Simulation summary

Calculations on a perovskite superlattice with SrTiO3 and SrHfO3 layered parallel to the (001) plane (1 and 3 cation planes in turn, stress-free) with HSE06 on r2SCAN+rVV10 geometries (remark: not checked against measurements) yield an energy with respect to 0.25 SrTiO3 + 0.75 SrHfO3 in their perovskite phases of 39.4 meV per formula unit.